Calculated properties

formula	system	functional	remark	result
hydroxylated (101) surface of α-cristobalite SiO2, 4.9 OH nm⁻², all single silanols	reaction O-H* + SiMe3Cl + pyridine → O-SiMe3* + pyridine·HCl (first ligand exchange), 1.63 nm² cell	ωB97M-V//r2SCAN+rVV10 with a CCSD(T) cluster correction	not checked against measurements	co-adsorption energy of both molecules before reaction, negative if bound -1.39 eV; reaction energy with both reactants and products at infinite separation -0.63 eV; energy of reaction from isolated reactants to adsorbed products, before any product desorbs -1.64 eV; product desorption energy 1.01 eV
Si(111) covered by 1 ML H (one per top Si atom)	etch step (*Si)SiH(OH)2 + HF(g) + H2O(g) → *SiH + H2O(g) + SiHF(OH)2(g) (HF breaking the last Si-Si back bond, with H2O as the proton's relay), 1.15 nm² cell	rev-vdW-DF2//r2SCAN+rVV10	not checked against measurements	co-adsorption energy of both molecules before reaction (negative if bound) -1.04 eV; energy of the separated products relative to the separated reactants -1.27 eV; energy of reaction from the isolated reactants to the adsorbed products, without desorption -1.75 eV; total desorption energy of both gaseous products 0.48 eV